formula & symmetry & method & remark & Pugh's ratio B/G & longitudinal wave velocity [km s⁻¹] & transverse wave speed c_T [km s⁻¹] & mean acoustic wave velocity [km s⁻¹] & characteristic Debye temperature Θ [K] & minimum lattice thermal conductivity [W/(m K)] \\
\hline
orthorhombic IrY3Te2 & Immm, No. 71 & r²SCAN+rVV10 & metallic, and in good metals electrons carry most of the heat & 2.12 & 3.98 & 2.14 & 2.39 & 236 & 0.50 \\